## CH<sub>2</sub>C(O)CHCHCH/Mo(110)
rev-vdW-DF2 results
shortest adsorbate-to-substrate C–Mo bond distance: 2.17 Å
shortest adsorbate-to-substrate H–Mo bond distance: 2.04 Å
shortest adsorbate-to-substrate O–Mo bond distance: 2.12 Å
C–H bond length in the adsorbate: 1.15 Å
longest C–C bond in the adsorbed species: 1.46 Å
C–O bond length in the adsorbate: 1.37 Å